{"formula": "Ag1 Ca2 Co3", "sg": "R-3m", "xc": "PBEsol+DMFT", "computed E_gap [eV]": 0.0}
{"formula": "RbHg2ScTe4", "sg": "I222", "case": "+1.5% shear strain between [010] and [100]", "xc": "sX-LDA", "computed E_gap [eV]": 1.7}
{"formula": "Sr2CdH6", "sg": "P-3m1", "case": "on the lattice of Sr2MgH6", "xc": "r2SCAN meta-GGA", "CBM effective mass [mₑ]": 0.35}
{"formula": "TaNi6Sb", "sg": "P4/mmm", "xc": "optB86b-vdW", "D(E) averaged from about 0.2 eV below to about 0.2 eV above E_F [states/eV per atom]": 0.745}
{"formula": "WAg2Ni2", "sg": "C2/m", "case": "-1% biaxial strain in the (001) plane", "xc": "r2SCAN meta-GGA", "unit-cell parameter a [Å]": 8.629, "lattice constant b [Å]": 3.286, "unit cell dimension c [Å]": 6.610, "crystallographic density D_x [g/cc]": 12.10, "mean nearest-neighbour distance [Å]": 2.508, "shortest bond length from W to its first coordination sphere [Å]": 2.464}
{"formula": "C1 Pb1 Zr2", "sg": "P63/mmc", "xc": "r²SCAN+SOC", "D(E) averaged from about 0.2 eV below to about 0.2 eV above E_F [states/eV per atom]": 0.397}
{"formula": "Al1 Ga1 In2 Se6", "sg": "R3m", "xc": "r²SCAN+D3(BJ)", "reciprocal of the direction-averaged inverse hole effective mass [mₑ]": 0.733}
{"formula": "Cr1 O6 Rb1 Te1", "sg": "P312", "case": "at 15 GPa", "xc": "vdW-DF2", "computed E_gap [eV]": 0.2}